## scandium hafnium gold silicide (ScHfAu₄Si₂) (Amm2, no. 38)
r2SCAN meta-GGA results
average volume per atom: 17.4 Å³/atom

## B₆NP₅ (Pmm2, no. 25)
GFN1-xTB (tight binding) results
average volume per atom: 10.9 Å³/atom